crystal  symmetry  case  method  remark  result
Na2Cu2SeTe  P4mm  -  PBEsol  without LO-TO splitting  top zone-centre optical mode 181 cm⁻¹
SnGeSe₂  -  two-dimensional (2D) nanosheet  HSEsol  -  theoretical lowest direct band-gap energy E_dir 1.643 eV